With AMSET without the carriers' screening of phonons (r2SCAN's bands fitted to HSE06's, with spin-orbit coupling), we obtain for Mg2As2Te2Se3 (P-3m1, trigonal) (temperature: 600, bands: hse06, carriers: electrons, doping: 19) an AMSET-calculated electron mobility μ_e at 600 K of 49 cm2/V·s, an electron mobility μ_e at 600 K along the second-highest-mobility axis (AMSET) of 66 cm2/V·s, a POP share of the total electron scattering rate at 600 K (pure crystal) of 96 %, a Fröhlich scattering rate for electrons in the pristine material at 600 K of 111.7 per ps, a μ_n from AMSET at 600 K and 10¹⁹ electrons/cm³ of 43 cm2/V·s and an n-type electrical conductivity from AMSET at a carrier density of 10¹⁹ cm⁻³ and T = 600 K of 68 S/cm.

With AMSET without the carriers' screening of phonons (r2SCAN's bands fitted to HSE06's, with spin-orbit coupling), we obtain for MgCu2O4 (I41/amd, tetragonal) an AMSET-calculated electron mobility μ_e at 600 K of 6 cm2/V·s, an n-type PF_max at 600 K calculated with AMSET of 15.8 μW/(cm K²), a Seebeck coefficient calculated with AMSET at 600 K and an electron concentration of 10¹⁹ cm⁻³ of -532 μV/K, a ZT at optimal n-type doping (T = 600 K, assumed κ_L) of 0.61, an electron mobility μ_e at 600 K along the second-highest-mobility axis (AMSET) of 9 cm2/V·s and a Fröhlich scattering rate for electrons in the pristine material at 600 K of 235.7 per ps.

With AMSET without the carriers' screening of phonons (r2SCAN's bands fitted to HSE06's, with spin-orbit coupling), we obtain for CdMgBaSb2 (Pnma, orthorhombic) (temperature: 600, bands: hse06, carriers: electrons, doping: 19) an AMSET-calculated electron mobility μ_e at 600 K of 40 cm2/V·s, an electron mobility μ_e at 600 K along the second-highest-mobility axis (AMSET) of 18 cm2/V·s, a POP share of the total electron scattering rate at 600 K (pure crystal) of 97 %, a Fröhlich scattering rate for electrons in the pristine material at 600 K of 126.8 per ps, a μ_n from AMSET at 600 K and 10¹⁹ electrons/cm³ of 38 cm2/V·s and an n-type electrical conductivity from AMSET at a carrier density of 10¹⁹ cm⁻³ and T = 600 K of 60 S/cm.

Calculations on Sn2Na4Sb2IBr (R3m, rhombohedral) (temperature: 600, bands: hse06, carriers: electrons, doping: 19) with AMSET without the carriers' screening of phonons (r2SCAN's bands fitted to HSE06's, with spin-orbit coupling) yield an AMSET-calculated electron mobility μ_e at 600 K of 41 cm2/V·s, an electron mobility μ_e at 600 K along the second-highest-mobility axis (AMSET) of 57 cm2/V·s, a POP share of the total electron scattering rate at 600 K (pure crystal) of 89 %, a Fröhlich scattering rate for electrons in the pristine material at 600 K of 122.1 per ps, a μ_n from AMSET at 600 K and 10¹⁹ electrons/cm³ of 36 cm2/V·s and an n-type electrical conductivity from AMSET at a carrier density of 10¹⁹ cm⁻³ and T = 600 K of 58 S/cm.